Calculated properties

HSE06-D3//r2SCAN+rVV10 predicts that SiMe4 adsorbed on bare AlN(10-10) (molecularly adsorbed at 1.08 per nm²) (remark: not checked against measurements; at best metastable, as a reacted form is lower in r2SCAN+rVV10) has an adsorption energy, negative when adsorption is favourable of -1.20 eV.